First-principles data

crystal	symmetry	system	method	work function Φ [eV]
BaZnSi (0001)	#194	terminated by half a layer of Ba, with ZnSi beneath	r²SCAN	1.31
ScRh6P4 (10-10)	#174	terminated by half a layer of Rh, with Rh and P beneath	r²SCAN	4.35
MgZr6N	P-1	(-112) surface, ending in 3 Zr over MgN	r²SCAN	3.51
BaAl2Si2 (010)	#63	Ba-terminated, with 2 Al beneath	r²SCAN	3.25
La2Ru2Ga3 (010)	#2	La-terminated, with Ga beneath	r²SCAN	1.99
FeSeS (001)	#31	S-terminated, with Fe beneath	r²SCAN	5.63
LaV2Al20	Fd-3m	(100) surface, ending in half a plane of Al over Al	r²SCAN	4.33
Li3Au (111)	#225	terminated by half a layer of Li, with Li and Au beneath	r²SCAN	2.81
B19 VPt (101)	-	V-terminated, with Pt beneath	r²SCAN	3.79
LaBi3Mn4O12 (001)	#6	terminated by 2 O, with Bi, O, 2 Mn, O, Bi, 2 O, 2 O and LaO beneath	r²SCAN	4.62
In2Se2S	I41md	(101) surface, ending in half a plane of In over S	r2SCAN+rVV10	5.36
TiPdSi (210)	#62	Si-terminated, with Ti beneath	r²SCAN	4.57